Calculated properties

## Nb₄Ru intermetallic [#69]
DFT-r2SCAN results
lowest zone-centre optic mode frequency (negative when imaginary): 81.92 cm^-1

## MnAg8 [I4/mmm]
DFT-r2SCAN results
remark: not the ground state
magnetic moment per atom: 0.51 μ_B/atom

## B₄P₂BiSb [#115]
PBEsol+D3 results
atomic volume: 15.0 A^3/atom

## potassium rubidium bismuth fluoride KRb₂BiF₆ [#146]
DFT-PBEsol results
highest phonon frequency at q = 0 for the cell used in the calculation: 417.5 cm^-1

## ZnPbBr₂I₂ [#12]
HSE06+D3(BJ) results
bulk modulus B: 21 GPa

## Al₃PAs₂ [#119], at a pressure of 2 GPa
DFT-PBEsol results
lowest zone-centre optic mode frequency (negative when imaginary): 85.06 cm^-1
κl,avg (300 K): 44.44 W/(m K)
phonon thermal conductivity perpendicular to the c-axis at 300 K: 47.89 W/(m K)
orientation-averaged phonon thermal conductivity at 300 K for isotopically pure material: 44.44 W/(m K)

## barium zinc germanide BaZnGe₃ [#107]
DFT (LDA) results
density of states within about 0.2 eV of the Fermi energy: 0.296 states/eV per atom

## NiAg₂ intermetallic [#139]
DFT-PBEsol results
remark: doubtful: the average over energy may be far from the value at the Fermi level itself, and can even change the other way
density of states within about 0.2 eV of the Fermi energy: 0.734 states/eV per atom
avg. Fermi velocity vF: 4.167 10⁵ m/s

## zinc indium tin nitride ZnIn₂SnN₄ [#82], in the ZnGa₂SnN₄ lattice
mBJ results
calculated energy gap: 1.09 eV

## BaAg3Ga [I4mm]
DFT-PBEsol results
density of states within about 0.2 eV of the Fermi energy: 0.516 states/eV per atom
directionally averaged bare plasma frequency: 3.892 eV
intraband plasma energy for polarisation parallel to the basal plane: 4.055 eV
Drude plasma energy ħω_p along the c axis: 3.543 eV
ρ0λ averaged over transport directions: 18.45 10⁻¹⁶ Ω m²
ρ0λ within the basal plane: 16.61 10⁻¹⁶ Ω m²

## GaIn₃Se₂S₂ [#160], +3% axial strain along [11-20] at fixed cross-section
rVV10 results
lowest zone-centre optic mode frequency (negative when imaginary): 18.98 cm^-1

## RuCo₈ intermetallic [#139]
DFT-PBEsol results
remark: without LO-TO splitting
highest optical phonon frequency at Γ: 274 cm^-1